DFT results

r2SCAN+rVV10 run on TlNp2Br6 (space group C2/m, #12) finished: effective mass of electrons at an angle of 12° to [10−1] = 3.5 m_0, effective mass of electrons at an angle of 18° to [101] = 12 m_0, me* along b = 48 m_0
r2SCAN run on Hf4ZnPN2 (space group P-6m2) finished: electric field gradient Vzz at N = -0.24 ×10²¹ V/m², η of the EFG at N = 0.00, magnitude of CQ(N) = 0.120 MHz, highest pure quadrupole resonance frequency of nitrogen = 0.090 MHz
HSE06 run on Li2CoO3 (space group C2/m, #12) finished: theoretical bandgap = 2.8 eV
r2SCAN+rVV10 run on Rb2HgI2F2 (space group I4/mmm, #139) finished: electric field gradient Vzz at Rb = 3.94 ×10²¹ V/m², η of the EFG at Rb = 0.00, magnitude of CQ(Rb) = 12.7 MHz, highest pure quadrupole resonance frequency of rubidium = 6.37 MHz, electric field gradient Vzz at I = 50.4 ×10²¹ V/m², η of the EFG at I = 0.00
r2SCAN+rVV10 run on Ta2RhSe6 (space group C2/m) finished: real part of the dielectric function at 633 nm = 10, imaginary permittivity ε″ at 633 nm = 8.9
r2SCAN run on CeTiGe (space group I4/mmm, #139) finished: mean imaginary dielectric constant ε₂ due to interband transitions at wavelengths of 800 to 2500 nm = 24
HSE06 run on La4O4SeS2 (space group Amm2, #38) finished: theoretical direct band gap = 3.17 eV, theoretical band gap with SOC = 3.14 eV
r2SCAN run on CsAuH4 (space group C2/c, #15) finished: valence-band hole effective mass at an angle of 8° to the reciprocal axis a* = 0.69 m_0, valence-band hole effective mass at an angle of 8° to c = 2.2 m_0, hole eff. mass (b direction) = 2.4 m_0
r2SCAN run on NbPt6Ga (space group P4/mmm) finished: N(EF) including spin-orbit coupling = 0.20 per eV per atom
r2SCAN+SOC run on Rb2PdBr3Cl (space group Amm2, #38) finished: energy separation between the VBM and the split-off band = 0.28 eV, valence-band spin splitting Δv = 0.00 meV, α (VB spin splitting) = 0.05 eV Å, spin-splitting energy ΔE (CB) = 0.00 meV
r2SCAN run on AgTaO3 (space group R-3) finished: electric field gradient Vzz at Ag = -0.134 ×10²¹ V/m², η of the EFG at Ag = 0.00, electric field gradient Vzz at Ta = 7.87 ×10²¹ V/m², η of the EFG at Ta = 0.00, magnitude of CQ(Ta) = 603 MHz, highest pure quadrupole resonance frequency of tantalum = 129 MHz
r2SCAN run on TiTaCrRh (space group F-43m, #216) finished: reflectance (λ = 450 nm) = 63 %, reflectance (λ = 550 nm) = 68 %, reflectance (λ = 633 nm) = 61 %, reflectance (λ = 650 nm) = 60 %